Compound; Symmetry; Case; Functional; Remark; Result
bare Mo(110); -; "surface Mo atom (bonded to 10 Mo, and to Al of the adsorbate; level with the adsorbate-free surface's top heavy atom; one of 3 alike) beside the adsorbed product of the step AlMe* → Al* + Me* (earlier: AlMe3 monomer dissociates at its bond to Me, then the fragment gives Me to the face), coverage 0.89 per nm²"; r²SCAN ΔSCF on r²SCAN+rVV10 geometries; "its lab check passed, but had no case like this; the product may have lower forms"; "Mo 3d5/2 core-level binding energy relative to EF (calibrated against one experimental peak) 227.56 eV; Mo 3d5/2 CLS relative to the substrate component -0.34 eV; Mo 3d5/2 CLS in the initial-state approximation, relative to the substrate peak -0.29 eV; final-state relaxation term in BE(Mo 3d5/2) − BE(substrate Mo 3d5/2) -0.05 eV"
perovskite SrTiO3 with 1 Ba for Sr in 4 formula units; -; (001) film at +2% biaxial strain, space group Pm, pseudocubic axes a ≤ b; LDA; "the same calculation in r2SCAN+rVV10 missed its lab check; functionals give different space groups; for one orientation of the dopants; the cell is polar, so this may be a frozen ferroelectric's response; r2SCAN+rVV10 missed a lab check of how strain shifts anatase's soft mode; omits the quantum motion that keeps real SrTiO3 non-polar"; "soft-mode frequency along the a axis 116 1/cm; soft-mode frequency (E ∥ b) 68 1/cm; c-axis soft-mode frequency 128 1/cm; Δε_soft/ε_ion along a 0.12; relative weight of the soft mode in the phonon part of the permittivity (E ∥ b) 0.17; relative weight of the soft mode in the phonon part of the permittivity (E ∥ c) 0.20"
amorphous SiO2 film surface with an areal OH density of 4.1/nm²; -; "Mo(CO)6 adsorbed on a full inhibitor layer of acetic acid (bound by AcOH + OH* → C2H3O2* + H2O; 3.4 per nm²), less one molecule per cell,, 1.45 nm² surface unit cell"; r²SCAN+rVV10; "one patch of a glass that a learned potential made; the slab has a lower form"; "nearest-neighbour distance from the molecule's O to inhibitor C 2.82 Å; vertical position of the precursor's Mo atom relative to the topmost non-hydrogen atom of the unperturbed layer, positive above 0.4 Å; Q_Bader(adsorbate) -0.01 e"
2H-tungsten(IV) selenide; -; Sc_W; r²SCAN+rVV10; the spin is unsure; "number of singly occupied orbitals in the -2 charge state 1; number of singly occupied orbitals in the -3 charge state 0.0; Sc local moment for q = -2 (PAW sphere) 0.07 μ_B"
aqueous conversion of [Al(HO2)3(H2O)3] (octahedral, singlet, ligand bound by 3 O, protonated at O ×3) to [Al(HO2)2(H2O2)(OH)(H2O)2] (octahedral, singlet, ligand bound by 2 O and 1 OH, protonated at O ×3 and coordinated O); -; "balanced by liquid water; ligand, in any protonation state: peroxide"; ωB97M-V/SMD//B3LYP-D4 with 12 explicit outer waters and a learned potential's vibrations; "not checked against measurements; unsure by about 10 kJ/mol"; standard Gibbs energy change (ΔG°, 25 °C) 3.0 kJ mol⁻¹
H/Si(100)-(2×1) (1 ML, one H per dimer atom); -; "O atom (in C2HF3O2; bonded to C, and to Si of the surface) of reacted CF3COOH (inserted into a surface Si-Si bond), adsorbed at an areal density of 0.85/nm²"; r²SCAN ΔSCF on r²SCAN+rVV10 geometries; other products may be lower; O 1s core-level binding energy (CLBE, from the surface's pre-adsorption vacuum level, aligned to one measured peak) 536.78 eV
one Ru atom on free-standing monolayer 1H-MoTe2 with O in place of one Te of the upper face; -; at its deepest site; r²SCAN+rVV10; -; "height relative to the layer mid-plane (negative below) -0.01 Å; net Bader charge of Ru -0.05 e; Hirshfeld spin population of Ru, N↑ − N↓ 0.00 μ_B; total magnetisation 0 μ_B; r_min(Ru–O) 2.26 Å; r_min(Ru–Mo) 2.39 Å"
bcc wolfram; -; diffusion of the Co_W-Vac_W complex, path: the lowest for long-range travel; PBEsol; this method missed its lab check; "ΔVm (> 0 if the migration barrier rises under compression) -0.3 Å³; strain derivative of the migration barrier for biaxial strain in the (110) plane (tensile positive), minimum over orientations -57 meV/%; strain derivative of the migration barrier for biaxial strain in the (110) plane (tensile positive), maximum over orientations 59 meV/%; lower limit over orientations of the slope of hopping barrier versus tensile strain, uniaxial loading along [100] -6 meV/%; max. dE_m/dε over orientations (uniaxial stress ∥ [100], tensile ε > 0) 7 meV/%"
gaseous Zr(CF3)(OMe)2; -; name: dimethoxo(trifluoromethyl)zirconium; ωB97M-V//ωB97X-D3(BJ); not checked against measurements; EA (adiabatic, to the rearranged anion) 2.97 eV
first intermediate in the aqueous cleavage of the Si-N bond of Si(NH2)2F-NHSiH3 (a cluster model of silicon nitride) by water; -; "4 further explicit waters, in pure water, associative path; at this point: adduct"; ωB97M-V/SMD//B3LYP-D4; -; "bond order (Wiberg) of the Si–N linkage to the departing fragment 0.75; charge of the central Si in Knizia's intrinsic atomic orbital scheme 1.79 e; IAO atomic charge on the departing N atom -1.18 e; Wiberg bond order (WBO) of the new silicon–oxygen bond 0.37"
wurtzite AlN with Mg on 8.33% of the cation sites and Ge on 8.33% of the cation sites; -; stress-free, one quasi-random Al40Mg4Ge4N48 cell; HSE06; not checked against measurements; "unit-cell edge length a 3.126 Å; c-axis length 5.006 Å"
polar orthorhombic (Pca21) Hf0.5Zr0.5O2 with La on 12.5% of the cation sites and compensating vacancies on 3.12% of the O sites; -; stress-free, one quasi-random Hf14Zr14La4O62 cell; r²SCAN+rVV10; -; "mean static k value at fixed strain 27.1; εaa(0) at fixed strain, a being the long axis 23.8; constant-strain static dielectric constant, b-axis component 25.8; εcc(0) at fixed strain, c being the polar axis 31.6"
O interstitial in amorphous In-Ga-O (In:Ga = 1:2); -; εF at the CBM, chemical potential from ½O2, site with a peroxo group for q = 0, binding Ga (1.95 Å) and In (2.36 Å) through one O, Ga (1.91 Å) and In (2.17 Å) through the other; HISS; "a learned potential made the glass; not checked against measurements, and a related check on crystals missed; a single hole may be bound too weakly; one site in one model; includes a lasting rearrangement of the glass"; E^f (q = -1) -0.25 eV
the gas-phase reaction Mg(SH)2 → Mg(SH) + SH; -; -; r²SCAN-D4//PBE0-D3(BJ); not checked against measurements; BDE_298 336.7 kJ mol⁻¹
3C-SiC; F-43m; Be on Si's site, charge -1, 1 unpaired electron; r2SCAN; -; off-center displacement of Be 0.23 Å
AlN(0001) surface terminated by NH2 on three quarters of the top Al and by NH3 on the remaining quarter; -; reaction N-H* + SiMe2(NMe2)2 → N-SiMe2(NMe2)* + HNMe2 (SiMe2(NMe2)2 = bis(dimethylamino)dimethylsilane), 10 Pa gas pressure, 1.00 nm² cell; transition-state theory on HSE06-D3(BJ)//r²SCAN+rVV10; "r2SCAN+rVV10 missed its lab check on sticking probabilities; includes a surface proton's move; the polar slab has an unscreened field"; "log10 of the site-normalised net rate (s⁻¹) at 150 °C, parallel reactions not considered -29.7; log10 of the site-normalised net rate (s⁻¹) at 250 °C, parallel reactions not considered -25.0; log10 of the site-normalised net rate (s⁻¹) at 350 °C, parallel reactions not considered -21.7; log10 of the site-normalised net rate (s⁻¹) at 450 °C, parallel reactions not considered -19.3"
amorphous InGaZnO4 film surface with an areal OH density of 6.9/nm²; -; "reaction HfCl4 → HfCl3* + Cl* at a full inhibitor layer of butanethiol (bound by BuSH + OH* → C4H9S* + H2O; 5.2 per nm²), 1.16 nm² surface unit cell"; r²SCAN+rVV10; "not checked against measurements; a surface atom is drawn up, over an unknown barrier; one patch of a glass that a learned potential made; the slab has a lower form; the top may be a constrained point on the way into the layer"; "apparent activation energy relative to the separated reactants 0.57 eV; ΔETS, inhibited minus uninhibited surface, each at its best site 2.42 eV"
a single Mo adatom on Ru(0001) with Al in a quarter of its top layer; -; -; PBEsol; the added element's arrangement is assumed; "nearest-neighbor Ru distance at the lowest-energy site 2.33 Å; height above the topmost atom of the clean surface at the most stable adsorption site 1.50 Å; Bader charge in the ground-state adsorption site 0.44 e; magnitude of the adatom's Hirshfeld magnetic moment (spin only) at the lowest-energy site 0.00 μ_B"
face-centered cubic elemental rhodium; -; interstitial C (C_i) diffusion, path: the lowest for long-range travel; PBEsol; this method missed its lab check; "ΔVm (> 0 if the migration barrier rises under compression) 2.8 Å³; strain derivative of the migration barrier for biaxial strain in the (111) plane (tensile positive), minimum over orientations -250 meV/%; strain derivative of the migration barrier for biaxial strain in the (111) plane (tensile positive), maximum over orientations -17 meV/%; dE_m/dε (uniaxial stress ∥ [100], tensile ε > 0) -20 meV/%"
activated complex through which SnCl4 and Al(CH3)3 exchange ligands in the gas phase to form Sn(CH3)Cl3 and Al(CH3)2Cl; -; on the singlet surface; ωB97X-D3(BJ); -; "r_Sn–Cl (breaking bond) 2.34 Å; Mayer bond order of the breaking Sn–Cl bond 0.82; r_Al–C (breaking bond) 2.00 Å; Mayer bond order of the breaking Al–C bond 0.88; Sn···C separation in the nascent bond 2.92 Å; MBO(Sn···C) for the bond being formed 0.23"
the reaction Al(C2H5)3(g) + 1/4 [CuCl]4(g) → Cu(s) + Al(C2H5)2Cl(g) + 1/2 C2H4(g) + 1/2 C2H6(g); -; -; ωB97M(2) with measured sublimation enthalpies; the same calculation in ωB97M-V missed its lab check; change in enthalpy on reaction, ΔH, at 298 K -0.93 eV
clean (100) surface of TiN; -; "O atom (in OH; bonded to H, and to Ti of the surface; donating an H bond to O) of reacted MeSO3H (split into CH3O2S (on Ti) and OH (on Ti)), adsorbed at an areal density of 0.86/nm²"; r²SCAN ΔSCF on r²SCAN+rVV10 geometries; "its lab check passed, but had no case like this; other products may be lower"; O 1s core-level binding energy relative to EF (calibrated against one experimental peak) 530.86 eV
the gas-phase dissociative electron attachment e⁻ + Hf(NH2)3(NMe2) → Hf(NH2)3⁻ + NMe2; -; -; B2GP-PLYP-D3(BJ)//ωB97X-D3(BJ); not checked against measurements; thermodynamic threshold (T = 0 K) 3.82 eV
amorphous mixed oxide of indium, gallium and zinc in the atomic proportions 3:1:1; -; "O atom (bonded to 4 In; 2.57 Å from the defect) at an O vacancy (charge +2; the missing O was bonded to 4 In; nearest metals In at 2.3 Å, In at 2.4 Å, In at 2.5 Å, In at 2.6 Å and In at 3.6 Å)"; r2SCAN; "not checked against measurements; a learned potential made the glass; without the cell's charged background, about 0.2 eV higher per unit of positive charge; with the core hole its sign may differ"; "initial-state O 1s core-level binding energy shift relative to the O average in the defect-free film 0.42 eV; ΔEB(O 1s, initial state) with respect to the same site in the defect-free cell 0.55 eV"